Simulation summary

low-density non-crystalline InGaZnO4 (mass density 4.75 g/cm³), Zn atom (bonded to 4 O; 3.96 Å from the defect) at interstitial H (charge -1; as a hydroxyl; nearest metals Zn at 2.4 Å, In at 2.6 Å, In at 2.6 Å, In at 2.9 Å and Zn at 3.2 Å) by DFT-r2SCAN (remark: such values missed their lab check; a learned potential made the glass; it may ionize in a larger cell; metals trap two of the electrons, and in HSE06 such forms are almost never as stable as charge +1) => ⁶⁷Zn NMR quadrupolar coupling parameter C_Q 18.0 MHz, electric field gradient asymmetry parameter 0.85